- LiNa5O6 [R32]: HSE06 (remark: doubtful: the cell and its end members may not have kept one structure) alloy formation enthalpy from the P-6m2 parent compounds LiO and NaO 70.55 meV per atom
- Li5NaO6 [R32]: PBEsol (remark: doubtful: the cell and its end members may not have kept one structure) alloy formation enthalpy from the P-6m2 parent compounds LiO and NaO 56.09 meV per atom